Computed values

compound, symmetry, theory, transverse speed of sound in a polycrystal [km/s], elastic Debye temperature [K]
orthorhombic Al1 K1 Se1 Te1, #24, PBEsol, 1.481, 156.2
monoclinic Al1 Ca4 Ga1 Ir2 Rh2, #5, PET-MAD-S 1.6 (machine-learned potential), 2.424, 294.8